Computed values

Within r2SCAN+rVV10, the band of the Si-N stretch of NH2 bonded to Si (mixed with the motion of the slab's own bonds; wag of NH2 bonded to Si; 6 modes per cell) on amorphous Si3N4 with 4.3 NH2 and 4.3 NH per nm² (1.2 nm² cell) (remark: one small patch, and a learned potential made the glass) is found to have a mean length of the bonds involved in the stretch of 1.730 Å, a longitudinal Cartesian force constant between the bonded atoms of 20.0 eV/Å² and a contrib. of named motion to band of 53 %. Within r2SCAN+rVV10, the band of the antisymmetric N-C stretch of CH3 bonded to N (mixed with the rock of CH3 bonded to N; 2 modes per cell) at the reacting site after the step Si-H* + HfCp(NMe2)3 → Si-Hf(C5H5)(NMe2)2* + HNMe2 on hydrogen-terminated silicon (100)-(2×1) with one hydrogen atom at each end of every dimer (1.2 nm² cell) (remark: the product may have lower forms) is found to have a mean length of the bonds involved in the stretch of 1.448 Å, a longitudinal Cartesian force constant between the bonded atoms of 20.2 eV/Å² and a contrib. of named motion to band of 54 %. Within rev-vdW-DF2, the band of the O-H stretch of OH bonded to Hf (one mode per cell) at the reacting site after the step Hf-O-H* + ZrCl4 → Hf-O-ZrCl3* + HCl (earlier: HfCl4 binds at O-H and loses Cl as HCl, then H2O replaces the grafted group's Cl with OH, releasing HCl (three times)) on (101) surface of α-cristobalite SiO2 with 4.9 Q³ silanols/nm² (1.6 nm² cell) (remark: the product may have lower forms) is found to have a mean length of the bonds involved in the stretch of 0.969 Å.